[r²SCAN+rVV10] Zr₂Ni(101) deposited on TaRu(110): work of separation W_sep = 4.54 J/m2, minimum distance across the interface d_min = 2.53 Å, Φ(Zr₂Ni) − Φ(TaRu) = -1.20 eV
[r²SCAN+rVV10] NaI(100) deposited on Y₆WO₁₂(112̄0): work of separation W_sep = 0.69 J/m2, minimum distance across the interface d_min = 2.30 Å, interfacial dipole energy = 1.48 eV
[r²SCAN+rVV10] R32 Ni3Se2(10-11) on P-4m2 Ga2AsP(100) [zincblende (110)] (remark: this method failed a lab check: work of separation): work of separation W_sep = 0.78 J/m2
[r²SCAN+rVV10] TmMg(100) deposited on MoN(101̄0): work of separation W_sep = 3.73 J/m2, minimum distance across the interface d_min = 2.21 Å, Φ(TmMg) − Φ(MoN) = -1.31 eV
[r²SCAN+rVV10] Pb(111) in contact with rhombohedral trifluoride-type AlF₃(112̄0) (remark: this method failed a lab check: a work of adhesion's change between two substrates): work of separation W_sep = 0.20 J/m2, work of adhesion W_ad (at most 2γ_metal) = 0.20 J/m2, contact angle θ = 124 deg
[r²SCAN+rVV10] Cmcm NbB(010) on F-43m AlAs(110) (remark: this method failed a lab check: work of separation): work of separation W_sep = 2.89 J/m2
[r²SCAN+rVV10] F-43m AlP(110) on Pm-3m Ca3SnO(110): work of separation W_sep = 0.96 J/m2, minimum distance across the interface d_min = 2.64 Å, interfacial dipole energy = 2.13 eV
[r²SCAN+rVV10] Os(0001) in contact with fluorite-type PbF₂(110) (remark: this method failed a lab check: a work of adhesion's change between two substrates): work of separation W_sep = 0.81 J/m2, work of adhesion W_ad (at most 2γ_metal) = 0.81 J/m2, contact angle θ = 141 deg
[r²SCAN+rVV10] Pt₂B(0001) deposited on Cu₂HgGeS₄(110) (remark: this method failed a lab check: work of separation): work of separation W_sep = 1.74 J/m2
[r²SCAN+rVV10] Pt(111) on C(110) (diamond structure) (remark: this method failed its lab check): work of separation W_sep = 4.23 J/m2, work of adhesion W_ad (at most 2γ_metal) = 4.20 J/m2, contact angle θ = 0 deg; vs measured: Pt on C (graphite): work of adhesion 2.19 J/m² (2073 K, liquid metal, carbon-free melt, non-equilibrium contact)
[r²SCAN+rVV10] Ta(110) in contact with monoclinic tungsten trioxide-type WO₃(001) (remark: this method failed its lab check): work of separation W_sep = 2.79 J/m2, work of adhesion W_ad (at most 2γ_metal) = 2.79 J/m2, contact angle θ = 91 deg
[r²SCAN+rVV10] Na₂S₅(110) deposited on InP(110): work of separation W_sep = 0.61 J/m2, minimum distance across the interface d_min = 2.14 Å, interfacial dipole energy = -0.94 eV
[r²SCAN+rVV10] Fe(100) deposited on Pd(100): work of separation W_sep = 5.54 J/m2, minimum distance across the interface d_min = 2.59 Å, Φ(Fe) − Φ(Pd) = -1.20 eV
[r²SCAN+rVV10] TiSi₂(111) (Fddd) deposited on NiO(100) (remark: this method failed a lab check: work of separation): work of separation W_sep = 1.35 J/m2
[r²SCAN+rVV10] Ir(001) in contact with ilmenite-type ZnTiO₃(0001) (remark: this method failed a lab check: a work of adhesion's change between two substrates): work of separation W_sep = 1.22 J/m2, work of adhesion W_ad (at most 2γ_metal) = 1.22 J/m2, contact angle θ = 131 deg
[r²SCAN+rVV10] TmTl(111) deposited on Nb₂AlC(0001): work of separation W_sep = 3.11 J/m2, minimum distance across the interface d_min = 3.03 Å, Φ(TmTl) − Φ(Nb₂AlC) = -1.71 eV
[r²SCAN+rVV10] Rh(111) on Sr-ended SrSnO3(010) (orthorhombic perovskite structure) (remark: this method failed a lab check: a work of adhesion's change between two substrates): work of separation W_sep = 1.03 J/m2, work of adhesion W_ad (at most 2γ_metal) = 1.03 J/m2, contact angle θ = 128 deg
[r²SCAN+rVV10] FeAs₂(010) deposited on La₂Si₂O₇(001): work of separation W_sep = 0.64 J/m2, minimum distance across the interface d_min = 1.96 Å, interfacial dipole energy = 1.73 eV
[r²SCAN+rVV10] MgH₂(101) deposited on PbI₂(0001) [4H polytype]: work of separation W_sep = 0.16 J/m2, minimum distance across the interface d_min = 3.01 Å, interfacial dipole energy = 0.15 eV
[r²SCAN+rVV10] β-W(100) deposited on NdB₃O₆(101̄) (remark: this method failed a lab check: work of separation): work of separation W_sep = 1.35 J/m2
[r²SCAN+rVV10] PtCoO₂(011̄2) deposited on NaHF₂(011̄2) (remark: this method failed a lab check: work of separation): work of separation W_sep = 0.51 J/m2
[r²SCAN+rVV10] TiN(001) in contact with scheelite-type CaWO₄(001) (remark: this method failed a lab check: a work of adhesion's change between two substrates): work of separation W_sep = 0.73 J/m2, work of adhesion W_ad (at most 2γ_metal) = 0.73 J/m2, contact angle θ = 126 deg
[r²SCAN+rVV10] LiZn(100) deposited on AlB₂(101̄2): work of separation W_sep = 2.23 J/m2, minimum distance across the interface d_min = 2.17 Å, Φ(LiZn) − Φ(AlB₂) = -1.62 eV
[r²SCAN+rVV10] LaSF(001) deposited on Zn₂SnO₄(010) [spinel (110)]: work of separation W_sep = 1.14 J/m2, minimum distance across the interface d_min = 2.21 Å, interfacial dipole energy = 0.62 eV